Simulation summary

TiCoIrAl (P4mm) (keeping the TiCoNiAl lattice) was studied in DFT-PBE, where its mean nearest-neighbour distance equals 2.518 Å and its average Ir-site bond length (14 nearest neighbors) equals 2.752 Å. Pb2CdF6 (I4/mmm) (keeping the Pb2ZnF6 lattice) was studied in DFT-PBE, where its mean nearest-neighbour distance equals 2.276 Å and its average Cd-site bond length (6 nearest neighbors) equals 2.100 Å.